* Pb5 S1 Se3 Te1 (Imm2): r2SCAN hole effective mass m_h* harmonically averaged over directions 0.133 mₑ
* Ga1 La2 Rh1 (P21/m): r2SCAN ΔE_f -0.73 eV atom⁻¹
* Pu1 Ru2 (Fd-3m): PBEsol mean density of states in a window of roughly ±0.4 eV centred on E_F 2.236 states/eV per atom, spin polarization near E_F 60.01 %, maximum local spin moment 4.572 μB
* Mo1 Nb4(110) (I4/m), 10.3 Å film: TASK work function φ 3.20 eV